Computed values

Q: What does the study of a defect (r2SCAN, against HSE06's band edges) give for Co at an interstitial site (Co$_{i}$) in cubic perovskite strontium titanate?
A: The formation energy of the defect with the Fermi level at mid-gap, under growth conditions that favour it is 1.77 eV and the ΔE$_{f}$ of the interstitial (E$_{F}$ at mid-gap, μ of the pure element) is 1.77 eV.

Task: estimate the the study of a defect (r2SCAN+rVV10, against HSE06's band edges, with one trapped carrier's self-interaction removed) result for a Si-on-As substitution (Si$_{As}$) in TaBa$_{3}$As$_{3}$O in Pnma.
Answer: formation energy of the defect with the Fermi level at mid-gap, under growth conditions that favour it 2.31 eV and ΔH$_{f}$ of the defect at E$_{F}$ = E$_{VBM}$ + E$_{g}$/2 on its energetically preferred site, in its most favorable growth limit 2.30 eV

Task: estimate the the study of a defect (r2SCAN+rVV10, against HSE06's band edges) result for Ni at an interstitial site (Ni$_{i}$) in 3R-molybdenum diselenide in R3m.
Answer: formation energy of the defect with the Fermi level at mid-gap, under growth conditions that favour it 0.88 eV and ΔE$_{f}$ of the interstitial (E$_{F}$ at mid-gap, μ of the pure element) 0.88 eV

Task: estimate the the study of a defect (r2SCAN, against HSE06's band edges) result for Ni at an interstitial site (Ni$_{i}$) in titanium tungsten oxide Ti$_{3}$W$_{2}$O$_{12}$ in Pbcn.
Answer: formation energy of the defect with the Fermi level at mid-gap, under growth conditions that favour it -1.11 eV and ΔE$_{f}$ of the interstitial (E$_{F}$ at mid-gap, μ of the pure element) -1.52 eV

Q: What does the study of a defect (r2SCAN, against HSE06's band edges) give for Fe at an interstitial site (Fe$_{i}$) in δ′-strontium metasilicate in P2$_{1}$/c?
A: The formation energy of the defect with the Fermi level at mid-gap, under growth conditions that favour it is 3.14 eV and the ΔE$_{f}$ of the interstitial (E$_{F}$ at mid-gap, μ of the pure element) is 3.14 eV.

Task: estimate the the study of a defect (r2SCAN, against HSE06's band edges) result for a Co-on-Ti substitution (Co$_{Ti}$) in Ruddlesden-Popper Ti$_{2}$Ca$_{3}$O$_{7}$.
Answer: formation energy of the defect with the Fermi level at mid-gap, under growth conditions that favour it 0.27 eV

Q: What does the study of a defect (r2SCAN, against HSE06's band edges) give for H at an interstitial site (H$_{i}$) in magnesium antimonide (Mg$_{3}$Sb$_{2}$) in P$\bar{3}$m1?
A: The formation energy of the defect with the Fermi level at mid-gap, under growth conditions that favour it is 1.78 eV.

Task: estimate the the study of a defect (r2SCAN+rVV10, against HSE06's band edges) result for a Ni-on-Cu substitution (Ni$_{Cu}$) in GaCuTeSe in I2$_{1}$2$_{1}$2$_{1}$.
Answer: formation energy of the defect with the Fermi level at mid-gap, under growth conditions that favour it 0.62 eV

Task: estimate the the study of a defect (r2SCAN+rVV10, against HSE06's band edges) result for a P-on-S substitution (P$_{S}$) in Ba$_{3}$SiS$_{5}$ in Pnma.
Answer: formation energy of the defect with the Fermi level at mid-gap, under growth conditions that favour it 0.69 eV

Q: What does the study of a defect (r2SCAN+rVV10, against HSE06's band edges) give for As on Ge's site in GeSe2 in Fdd2?
A: The formation energy of the defect with the Fermi level at mid-gap, under growth conditions that favour it is 0.75 eV and the ΔH$_{f}$ of the defect at E$_{F}$ = E$_{VBM}$ + E$_{g}$/2 on its energetically preferred site, in its most favorable growth limit is 0.75 eV.

Task: estimate the the study of a defect (r2SCAN, against HSE06's band edges) result for a Pd-on-In substitution (Pd$_{In}$) in orthorhombic silver indium sulfide.
Answer: formation energy of the defect with the Fermi level at mid-gap, under growth conditions that favour it 1.66 eV

Q: What does the study of a defect (r2SCAN, against HSE06's band edges) give for Cu at an interstitial site (Cu$_{i}$) in tin niobium oxide SnNbO$_{4}$ in Cm?
A: The formation energy of the defect with the Fermi level at mid-gap, under growth conditions that favour it is 1.39 eV and the ΔE$_{f}$ of the interstitial (E$_{F}$ at mid-gap, μ of the pure element) is 1.39 eV.

Q: What does the study of a defect (r2SCAN+rVV10, against HSE06's band edges) give for Co at an interstitial site (Co$_{i}$) in In$_{3}$AgAs$_{2}$Te$_{2}$ in P$\bar{4}$m2?
A: The formation energy of the defect with the Fermi level at mid-gap, under growth conditions that favour it is 1.88 eV and the ΔE$_{f}$ of the interstitial (E$_{F}$ at mid-gap, μ of the pure element) is 1.46 eV.

Q: What does the study of a defect (r2SCAN, against HSE06's band edges) give for Cl at an interstitial site (Cl$_{i}$) in zinc hafnium nitride ZnHfN$_{2}$ in P3m1?
A: The formation energy of the defect with the Fermi level at mid-gap, under growth conditions that favour it is 5.86 eV and the chlorine interstitial defect formation energy relative to the pure element, with the Fermi level at midgap is 3.68 eV.

Q: What does the study of a defect (r2SCAN, against HSE06's band edges) give for Bi on Sn's site in ZnIn2SnP4 in I-42m?
A: The formation energy of the defect with the Fermi level at mid-gap, under growth conditions that favour it is 1.46 eV.

Task: estimate the the study of a defect (r2SCAN, against HSE06's band edges) result for N at an interstitial site (N$_{i}$) in ilmenite-type zinc metatitanate.
Answer: formation energy of the defect with the Fermi level at mid-gap, under growth conditions that favour it 5.60 eV and ΔE$_{f}$ of the interstitial (E$_{F}$ at mid-gap, μ of the pure element) 4.57 eV